Simulation summary

When ZrSnO4 in P21212 is calculated with PBEsol, with faces that a learned potential relaxed and DFT didn't, the formation energy of a 5 nm nanoparticle from MLIP-relaxed slabs (no DFT relaxation) is -2.416 eV per atom.

We ran r2SCAN+rVV10, with faces that a learned potential relaxed and DFT didn't on B1 Cs1 Te2 Zr2 in No. 164 and found that its formation energy of a 5 nm nanoparticle from MLIP-relaxed slabs (no DFT relaxation) is -0.825 eV per atom.

We ran r2SCAN, with faces that a learned potential relaxed and DFT didn't on N16 Si1 Ti12 in No. 217 (face: (1 0 0)) and found that its formation energy of a 5 nm nanoparticle from MLIP-relaxed slabs (no DFT relaxation) is -1.564 eV per atom.

We ran r2SCAN+rVV10, with faces that a learned potential relaxed and DFT didn't on Al1 Cs1 Sb4 Sn2 Ti9 in No. 187 and found that its formation energy of a 5 nm nanoparticle from MLIP-relaxed slabs (no DFT relaxation) is -0.211 eV per atom.

When Cs2 Sn1 Te4 in No. 2 is calculated with r2SCAN+rVV10, with faces that a learned potential relaxed and DFT didn't, the formation energy of a 5 nm nanoparticle from MLIP-relaxed slabs (no DFT relaxation) is -0.678 eV per atom.

We ran PBEsol, with faces that a learned potential relaxed and DFT didn't on ScWMo2 in P4/nmm and found that its formation energy of a 5 nm nanoparticle from MLIP-relaxed slabs (no DFT relaxation) is 0.306 eV per atom.

We ran r2SCAN+rVV10, with faces that a learned potential relaxed and DFT didn't on Cs2 Mn1 Se2 in No. 84 and found that its formation energy of a 5 nm nanoparticle from MLIP-relaxed slabs (no DFT relaxation) is -1.184 eV per atom.

When Cd2 Ti1 in No. 164 (face: (0 0 1)) is calculated with PBEsol, with faces that a learned potential relaxed and DFT didn't, the formation energy of a 5 nm nanoparticle from MLIP-relaxed slabs (no DFT relaxation) is 0.217 eV per atom.

We ran PBEsol, with faces that a learned potential relaxed and DFT didn't on Cu1 Li3 in No. 225 (face: (1 0 0)) and found that its formation energy of a 5 nm nanoparticle from MLIP-relaxed slabs (no DFT relaxation) is 0.129 eV per atom.

We ran r2SCAN+rVV10, with faces that a learned potential relaxed and DFT didn't on Zn3Al2Ge3As8 in I-43m and found that its formation energy of a 5 nm nanoparticle from MLIP-relaxed slabs (no DFT relaxation) is -0.113 eV per atom.

When Ba1 La2 Se5 Zn1 in No. 140 is calculated with r2SCAN+rVV10, with faces that a learned potential relaxed and DFT didn't, the formation energy of a 5 nm nanoparticle from MLIP-relaxed slabs (no DFT relaxation) is -1.887 eV per atom.

When Li1 Ni4 O8 in No. 12 is calculated with r2SCAN+U, with faces that a learned potential relaxed and DFT didn't, the formation energy of a 5 nm nanoparticle from MLIP-relaxed slabs (no DFT relaxation) is -0.878 eV per atom.

When Bi2 O3 in No. 62 is calculated with r2SCAN+rVV10, with faces that a learned potential relaxed and DFT didn't, the formation energy of a 5 nm nanoparticle from MLIP-relaxed slabs (no DFT relaxation) is -1.207 eV per atom.

We ran r2SCAN+rVV10, with faces that a learned potential relaxed and DFT didn't on Cl8 In2 Mg3 in No. 166 and found that its formation energy of a 5 nm nanoparticle from MLIP-relaxed slabs (no DFT relaxation) is -1.774 eV per atom.

We ran r2SCAN, with faces that a learned potential relaxed and DFT didn't on L21 Pd$_{2}$HfSn and found that its formation energy of a 5 nm nanoparticle from MLIP-relaxed slabs (no DFT relaxation) is -0.462 eV per atom.

When Fe1 Mn2 Na1 O6 in No. 12 is calculated with r2SCAN+U, with faces that a learned potential relaxed and DFT didn't, the formation energy of a 5 nm nanoparticle from MLIP-relaxed slabs (no DFT relaxation) is -1.769 eV per atom.